At the r²SCAN level, PtNi3Si2 (P4mm) shows a lattice constant a of 3.483 Å and a lattice constant c of 5.938 Å.

At the r²SCAN level, Zn substituting for Ga in CaPd2Ga3 (P6/mmm) (1 in 18) shows a lattice constant a of 5.377 Å, a lattice constant c of 4.226 Å, a mean distance from the doped site to its 8 nearest neighbours of 2.648 Å and a change in volume per atom of -0.127 %.

At the r²SCAN level, Zn substituting for Au (site 3 of 4) in PdAu9Ag2 (P4/mmm) (1 in 36) shows a lattice constant a of 4.104 Å, a lattice constant c of 12.23 Å, a mean distance from the doped site to its 12 nearest neighbours of 2.866 Å and a change in volume per atom of -0.442 %.

At the r2SCAN+rVV10 level, TaW4S9Te (R3m) shows a lattice constant a of 3.236 Å and a lattice constant c of 93.98 Å.

At the r²SCAN level, Ga incorporated on the Pt sublattice (GaPt) in Cu3Au-type CrPt3 (1 in 24) shows a lattice constant a of 3.893 Å, a mean distance from the doped site to its 12 nearest neighbours of 2.731 Å and a change in volume per atom of -0.051 %.

At the r²SCAN level, Zn incorporated on the Cu sublattice (ZnCu) (next to 3 Au, 5 In and 6 Ni) in Ni5AuCu2In4 (P3m1) (1 in 6) shows a lattice constant a of 4.248 Å, a lattice constant c of 11.34 Å, a mean distance from the doped site to its 14 nearest neighbours of 2.903 Å and a change in volume per atom of 1.302 %.

According to HSE06, Pd incorporated on the Al sublattice (PdAl) in YAP (YAlO3) (12.5% Pd) has a lattice constant a of 5.428 Å, a lattice constant b of 7.372 Å, a lattice constant c of 5.193 Å, a mean distance from the doped site to its 6 nearest neighbours of 2.050 Å and a change in volume per atom of 2.564 %.

According to r²SCAN, a substitutional O atom (OP) in a sheet of P (1 in 48) has a lattice constant a of 3.252 Å, a lattice constant b of 4.655 Å, a height between the outermost atoms of 2.589 Å, a mean distance from the doped site to its 3 nearest neighbours of 2.131 Å and a change in area per atom of -0.690 %.